Q: What does r2SCAN+D3(BJ)-ATM give for BiGaO3 (space group R-3)?
A: The conduction-band effective mass is 0.95 mₑ.

Task: estimate the r2SCAN+D3(BJ) result for ordered Sb2Se0.25S1.25Te1.5 (space group Cm, no. 8).
Answer: conduction-band effective mass 0.21 mₑ

Task: estimate the r2SCAN meta-GGA result for ordered Ba0.5Sr0.5CuO4 (space group P1, no. 1) (remark: doubtful: two programs disagree under PBEsol).
Answer: conduction-band effective mass 1.90 mₑ

Task: estimate the r2SCAN+D3(BJ)-ATM+SOC result for a 2D sheet of indium monosulfide (space group R-3m, no. 166) (3 layers).
Answer: conduction-band effective mass 0.22 mₑ

Q: What does r2SCAN-L give for PbBrI (space group P-62m, no. 189)?
A: The conduction-band effective mass is 0.31 mₑ.

Q: What does mBEEF give for AcZnPO (space group P4/nmm)?
A: The conduction-band effective mass is 0.25 mₑ.

Task: estimate the GGA-PBEsol result for MgZn2F6 (space group P-31m, no. 162).
Answer: conduction-band effective mass 0.48 mₑ

Q: What does GGA-PBEsol give for ordered FrBr0.4I0.6 (space group C2/m, no. 12)?
A: The conduction-band effective mass is 0.31 mₑ.

Task: estimate the r2SCAN+D3(BJ) result for Mg2Ga2S5 (space group P-3m1).
Answer: conduction-band effective mass 0.24 mₑ

Task: estimate the SOGGA result for Ti3Pt2NiGe3 (space group P3m1, no. 156).
Answer: conduction-band effective mass 1.84 mₑ

Task: estimate the DFT-LDA result for As2OS2 (space group C2/m, no. 12).
Answer: conduction-band effective mass 0.44 mₑ

Task: estimate the GGA-PBEsol result for titanium orthosilicate (space group I41md, no. 109).
Answer: conduction-band effective mass 1.87 mₑ

Task: estimate the DFT-LDA result for HMgOF (space group Pmn21, no. 31).
Answer: conduction-band effective mass 0.45 mₑ

Q: What does rev-vdW-DF2 give for a 2D sheet of matlockite-type bismuth oxychloride (2 layers)?
A: The conduction-band effective mass is 0.28 mₑ.

Q: What does r2SCAN+D4 give for ordered GaP0.5As0.5 (space group P21/m, no. 11)?
A: The conduction-band effective mass is 0.22 mₑ.

Q: What does r2SCAN+D3(BJ) give for a 2D sheet of ordered In0.5Ga0.5S0.5Se0.5 (space group P3m1, no. 156) (1 layer)?
A: The conduction-band effective mass is 0.21 mₑ.

Q: What does r2SCAN+D3(BJ) give for Sb2OSSe (space group C2/m)?
A: The conduction-band effective mass is 0.29 mₑ.

Task: estimate the DFT-LDA result for SrCaNH (space group Imma, no. 74).
Answer: conduction-band effective mass 0.61 mₑ

Q: What does mTASK give for BeZnS2 (space group Cm) (remark: doubtful)?
A: The conduction-band effective mass is 0.39 mₑ.

Task: estimate the optB88-vdW result for KHgS (space group C2/m).
Answer: conduction-band effective mass 0.33 mₑ

Task: estimate the SCAN+rVV10 result for CaAg2SiS4 (space group I222, no. 23).
Answer: conduction-band effective mass 0.28 mₑ

Q: What does TASK give for Bi2STeI2 (space group Pm)?
A: The conduction-band effective mass is 0.38 mₑ.

Q: What does r2SCAN meta-GGA give for MoWOsTe4 (space group P-1, no. 2)?
A: The conduction-band effective mass is 0.73 mₑ.

Q: What does WC give for CaZnS2 (space group Pmmn, no. 59)?
A: The conduction-band effective mass is 0.46 mₑ.